Computed values

With MACE-MPA-0 (machine-learned potential), we obtain for tetragonal La4Pd3O8 in I4/mmm, #139 a lowest optical phonon frequency at Γ (imaginary shown as negative) of -48.20 cm^-1.